Computed values

Crystal	System	Functional	Remark	Result
zinc blende AlN with P on 8.33% of the anion sites	stress-free, Al48P4N44 cell	HSE06 on r²SCAN+rVV10 geometries	not checked against measurements	energy relative to the wurtzite phase 47.8 meV per formula unit
bilayer of α-In2Se3-type In2S3 (fourfold side up) on α-In2Se3-type In2S3 (fourfold side down) midway between AbBcA BaCcB and AbBcA CbAaC stacking	2 GPa pressure applied perpendicular to the layers, first letter is the lowest site, anion sites in capitals	optB86b-vdW	not checked against measurements; a layer's own planes slip at some shifts, so it may keep its form only by symmetry	energy (enthalpy) relative to AbBcA BaCcB stacking 44.55 meV per unit cell; interlayer spacing between the facing atomic planes 2.753 Å
zinc-blende gallium arsenide	point defect Na_Ga, most stable geometry for each charge state	HSE06	-	relaxation volume (charge -2, Fermi level at the valence band top) 14.6 Å³; relaxation volume (charge -2, Fermi level at the conduction band bottom) -22.9 Å³; slope of the formation energy with tensile biaxial strain in the (001) plane (charge -2, Fermi level at the valence band top) -75 meV/%; slope of the formation energy with tensile strain under uniaxial stress along [110] (charge -2, Fermi level at the valence band top) -37 meV/%
reaction CO* → C* + O* on Ni-terminated δ-Ni2Si(100) (axes b < a < c) precovered with 5.7 CO per nm²	cell cross-section 1.05 nm^2	optB88-vdW//rev-vdW-DF2	the same calculation in rev-vdW-DF2 missed its lab check on clean surfaces' barriers	activation barrier from the adsorbed reactant 2.15 eV; reverse activation barrier from the separately adsorbed products 0.65 eV; energy of the transition state relative to the gas-phase reactant 0.66 eV; energy of the transition state less that on the clean surface, both relative to the gas 0.22 eV
missing O atom near the Si(110) interface with nitrided SiO2	at a depth of 3.4 Å in amorphous SiO2 from interface 1, 2-fold coordinated by Si	HISS	one site in one model; a metastable level in HSE06; the same calculation in HSE06 missed its lab check	transition level above valence band of Si (+2/+1) 0.21 eV
(101) surface of α-cristobalite SiO2 with 4.9 Q³ silanols/nm²	band of the symmetric C-H stretch of CH3 bonded to Ga (2 modes per cell) at the reacting site after the step O-SiMe3* + GaMe3 → O-GaMe2* + SiMe4 (earlier: SiMe3(NMe2) binds at O-H and loses NMe2 as HNMe2), supercell cross-section 1.6 nm²	PBEsol	the product may have lower forms	mean length of the stretching bonds 1.102 Å
Si–N bond scission in aqueous SiF3-NHSi(CH3)3, a molecular model of SiCN, by H2O with the aid of H3PO4	3 additional explicit water molecules, 1 M etchant, associative mechanism	B3LYP-D4/C-PCM	this method missed its lab check; ωB97M-V's Si-N barriers are far below those from measured etch rates	Gibbs energy rise at 25 °C (between the two points that set ωB97M-V's barrier) 56.0 kJ/mol
gas-phase dissociative ionization e⁻ + MgCp(NEt2) → MgCp⁺ + NEt2 + 2 e⁻	-	PBE0-D3(BJ)//ωB97X-D3(BJ)	not checked against measurements	thermochemical threshold energy at 0 K 9.45 eV